| formula | system | theory | remark | result |
|---|---|---|---|---|
| gaseous ZnCl2(NMe3) | name: dichloro(trimethylamine)zinc | ωB97X-D3(BJ) | - | Hirshfeld charge on Zn 0.46 e; Hirshfeld net atomic charge on each chlorine -0.35 e; Hirshfeld charge on the trimethylamine ligand 0.24 e |
| gaseous ZnH⁺ | singlet, cation of: zinc monohydride | ωB97X-D3(BJ) | - | Hirshfeld charge on Zn 0.97 e; Hirshfeld charge on H 0.03 e |
| gaseous Zn(OSiMe3)2⁺ | doublet, cation of: bis(trimethylsiloxo)zinc | ωB97X-D3(BJ) | - | Hirshfeld charge on Zn 0.73 e; least positive Hirshfeld charge on one trimethylsiloxo ligand -0.24 e; most positive Hirshfeld charge on one trimethylsiloxo ligand 0.51 e; Hirshfeld ρs(Zn) 0.01; lowest Hirshfeld spin population on one trimethylsiloxo ligand 0.00; highest Hirshfeld spin population on one trimethylsiloxo ligand 0.99 |
| gaseous ZnCl(dmp)⁻ | doublet, anion of: chloro(3-dimethylaminopropyl)zinc | ωB97X-D3(BJ) | the ion is at best metastable | Hirshfeld charge on Zn 0.00 e; Hirshfeld charge on Cl -0.52 e; Hirshfeld charge on the 3-dimethylaminopropyl ligand -0.48 e; Hirshfeld ρs(Zn) 0.71; Hirshfeld ρs(Cl) 0.06; Hirshfeld spin population on the 3-dimethylaminopropyl ligand 0.23 |